Computed values

| formula | space group | case | functional | remark | result |
|---|---|---|---|---|---|
| tetragonal ordered AlAs₀.₅P₀.₅ | P-4m2, no. 115 | neutral interstitial O, supercell size: 32 atoms, reference: pure elements | MACE-MPA-0 (machine-learned potential) | doubtful | defect formation enthalpy ΔHf -2.19 eV |
| trigonal ordered Sc₀.₅Ga₀.₅N (11-20) surface | P3m1, no. 156 | film 6.7 angstroms in thickness | DFT-LDA | - | ionization energy 4.77 eV |
| cubic Zr₄CN₃ | Pm-3m, no. 221 | - | rVV10 | doubtful: it includes the strain energy of another functional's geometry | E_form -1.61 eV/atom |
| trigonal InGa₃TeSe₃ | P3m1, no. 156 | Br substituting for Se (site 2 of 3), 1 out of 12 | PBE+D3(BJ) | - | substitutional energy 0.32 eV |
| Sb | Im-3m | - | PW91+SOC | - | average DOS within approximately ±0.4 eV of the Fermi level 0.657 states/eV per atom |
| orthorhombic RuNiSi₂ (100) surface | Pmn2₁, no. 31 | film 6.0 angstroms in thickness | GGA-PBEsol | - | specific surface energy 2.27 J m-2 |
| monoclinic Ag₃In₂BiO₆ | C2/m, no. 12 | - | GGA-PBEsol | - | mass per unit volume 7.568 g/cm³; mean nearest-neighbour (NN) spacing 2.104 Å; cell parameter a 5.876 Å; cell length b 10.18 Å; lattice parameter c 6.594 Å; conventional unit-cell parameter β 107.4 degrees |
| rhombohedral CdZnAsI | R3m, no. 160 | Al substituting for Zn, 1 out of 7 | GGA-PBEsol | doubtful | lattice parameter c 21.32 Å |
| tetragonal HfZr₂N₃ (001) surface | I4/mmm, no. 139 | film 20.6 angstroms in thickness | DFT-LDA | - | calculated energy band gap 0.00 eV |
| WSe₂ | - | freestanding sheet | GGA-PBEsol | - | cell parameter a 3.268 Å; mean nearest-neighbour (NN) spacing 2.523 Å; thickness excluding van der Waals radii 3.350 Å; mean W–neighbor distance (6 nearest neighbors) 2.523 Å |
| triclinic Te₂Se | P1, no. 1 | Sb substituting for Te, 1 out of 18 | GGA-PBE | - | cell parameter a 4.494 Å; cell length b 4.386 Å; lattice parameter c 5.680 Å; mean dopant–neighbour distance over the 2 closest atoms 2.789 Å; lattice volume change on a per-atom basis -1.786 % |
| rhombohedral BAlAsBi (11-20) surface | R3m, no. 160 | film 7.9 angstroms in thickness | HSE06@PBE | - | electron affinity 3.86 eV |